Computed values

| Crystal | Space group | Case | Theory | Remark | Result |
|---|---|---|---|---|---|
| Nb | Im-3m | Bi solute atom at an Nb lattice site, coherent TB on (112),, after in-plane rigid-body translation from the ideal configuration | r2SCAN meta-GGA | - | Q_Bader(Bi), site nearest the fault plane -0.93 e; nearest-neighbor distance of Bi on the site nearest the fault plane 2.926 Å; Bader charge of Bi far from the fault -0.93 e; shortest interatomic distance to Bi at a site far from the fault 2.967 Å; relaxation volume Ω_rel in the bulk-like region distant from the fault 6.1 Å³ |
| wurtzite ZnO | P63mc | Bi on Zn's site, charge +3, atom: Bi with 5 O at 2.06 to 2.25 Å, part of the defect | r2SCAN meta-GGA | - | ground-state q_Bader(Bi) 2.32 e |
| an extra Bi atom in organosilicate glass (SiCOH) with two methyl groups to three Si | - | charge 0, mean over cells | r2SCAN meta-GGA | the glass is a bond-switching model | q_Bader(Bi) at the starting point of migration 0.31 e; net magnetic moment (spin) before the hop 2 Bohr magnetons; distance from Bi to its nearest atom at the start of migration 2.60 Å; E_strain of the glass (initial state of migration) 2.27 eV |
| single Bi atom on freestanding 1H-WS2 monolayer with two adjacent S vacancies in the top S layer | - | adsorption geometry, approach from the underside | r²SCAN+rVV10 | - | net Bader charge of Bi 0.10 e; Hirshfeld magnetic moment of Bi 2.67 Bohr magnetons; total spin magnetic moment 3 Bohr magnetons; shortest Bi-S distance 3.61 Å |
| Rh | Fm-3m | substitutional Bi on the Rh site at the (111) intrinsic stacking fault | r2SCAN meta-GGA | - | Q_Bader(Bi), site nearest the fault plane 0.68 e; nearest-neighbor distance of Bi on the site nearest the fault plane 2.753 Å; Bader charge of Bi far from the fault 0.68 e; shortest interatomic distance to Bi at a site far from the fault 2.749 Å; relaxation volume Ω_rel in the bulk-like region distant from the fault 8.9 Å³ |
| SiC | F-43m | Bi on Si's site at the coherent twin boundary on (111), a rotation twin, charge +1 | r2SCAN meta-GGA | - | Q_Bader(Bi), site nearest the fault plane 1.38 e; nearest-neighbor distance of Bi on the site nearest the fault plane 2.142 Å; Bader charge of Bi far from the fault 1.39 e; shortest interatomic distance to Bi at a site far from the fault 2.14 Å |
| Ir | Fm-3m | Bi solute atom at an Ir lattice site, coherent TB on (111), | r2SCAN meta-GGA | - | Q_Bader(Bi), site nearest the fault plane 0.92 e; nearest-neighbor distance of Bi on the site nearest the fault plane 2.788 Å; Bader charge of Bi far from the fault 0.94 e; shortest interatomic distance to Bi at a site far from the fault 2.779 Å; relaxation volume Ω_rel in the bulk-like region distant from the fault 8.4 Å³ |
| single Bi atom on free-standing monolayer 1H-MoS2 with a single Mo vacancy | - | in its adsorbed configuration | r²SCAN+rVV10 | - | net Bader charge of Bi 1.17 e; Hirshfeld magnetic moment of Bi 0.07 Bohr magnetons; total spin magnetic moment 3 Bohr magnetons; shortest Bi-S distance 2.50 Å |
| Mo | Im-3m | Bi replacing Mo at the peak of the γ-surface path for a 1/2[11-1] displacement on (112) | r2SCAN meta-GGA | - | Q_Bader(Bi), site nearest the fault plane -0.37 e; nearest-neighbor distance of Bi on the site nearest the fault plane 2.79 Å; Bader charge of Bi far from the fault -0.39 e; shortest interatomic distance to Bi at a site far from the fault 2.821 Å; relaxation volume Ω_rel in the bulk-like region distant from the fault 6.9 Å³ |
| one Bi atom on free-standing monolayer 1T-ZrS2 with two S vacancies, one in each face and as close as they can be | - | where it lands | r²SCAN+rVV10 | - | net Bader charge of Bi -0.87 e; shortest Bi-Zr distance 2.92 Å |
| lone Bi atom on a substrate-free pristine 1H-WSe2 single layer | - | in its adsorbed configuration | r²SCAN+rVV10 | - | net Bader charge of Bi 0.08 e; Hirshfeld magnetic moment of Bi 2.66 Bohr magnetons; total spin magnetic moment 3 Bohr magnetons; shortest Bi-Se distance 3.69 Å |
| AlN | P63mc | Bi on N's site at the I1 stacking fault on (0001), charge 0 | r2SCAN meta-GGA | - | Q_Bader(Bi), site nearest the fault plane -2.12 e; nearest-neighbor distance of Bi on the site nearest the fault plane 2.394 Å; Bader charge of Bi far from the fault -2.13 e; shortest interatomic distance to Bi at a site far from the fault 2.392 Å; relaxation volume Ω_rel in the bulk-like region distant from the fault 26.1 Å³ |
| an extra Bi atom in organosilicate glass (SiCOH) with CH2 as a quarter of its bridges | - | charge +1, mean over cells' lowest sites | r2SCAN meta-GGA | the glass is a bond-switching model | net Bader charge of Bi 1.05 e; total spin magnetic moment 0.7 Bohr magnetons |
| Bi single atom + V_Se(top) in free-standing InSe monolayer | - | adsorption geometry, approach from the underside | r²SCAN+rVV10 | - | net Bader charge of Bi 0.34 e; Hirshfeld magnetic moment of Bi 0.79 Bohr magnetons; total spin magnetic moment 1 Bohr magnetons; shortest Bi-Se distance 2.66 Å; shortest Bi-In distance 2.86 Å |
| single Bi atom on free-standing graphene with a three-atom vacancy | - | in its adsorbed configuration | r²SCAN+rVV10 | - | net Bader charge of Bi 1.10 e; shortest Bi-C distance 2.19 Å |
| extra Bi atom in fluorosilicate glass (SiOF) with 7% F | - | charge state +3, ground-state site in each structural model, averaged over models | r2SCAN meta-GGA | the glass is a bond-switching model | net Bader charge of Bi 2.15 e; total spin magnetic moment 0 Bohr magnetons |
| C | Fd-3m | Bi solute atom at an C lattice site, coherent TB on (111),, defect charge 0, associated charge carrier included, high-doping limit | r2SCAN meta-GGA | - | Q_Bader(Bi), site nearest the fault plane 1.51 e; nearest-neighbor distance of Bi on the site nearest the fault plane 1.964 Å; Bader charge of Bi far from the fault 1.53 e; shortest interatomic distance to Bi at a site far from the fault 1.96 Å; relaxation volume Ω_rel in the bulk-like region distant from the fault 20.7 Å³ |
| isolated Bi atom on free-standing monolayer h-BN with a tetravacancy (one N and its 3 neighbours removed) whose 6 rim sites are occupied by O | - | in its adsorbed configuration | r²SCAN+rVV10 | - | net Bader charge of Bi 0.04 e; Hirshfeld magnetic moment of Bi 2.81 Bohr magnetons; total spin magnetic moment 3 Bohr magnetons; shortest Bi-O distance 3.73 Å; shortest Bi-B distance 3.99 Å |
| Ag | Fm-3m | Bi on Ag's site at the top of the slip by 1/6[11-2] on (111) | r2SCAN meta-GGA | - | Q_Bader(Bi), site nearest the fault plane 0.17 e; nearest-neighbor distance of Bi on the site nearest the fault plane 2.936 Å; Bader charge of Bi far from the fault 0.18 e; shortest interatomic distance to Bi at a site far from the fault 2.979 Å; relaxation volume Ω_rel in the bulk-like region distant from the fault 12.7 Å³ |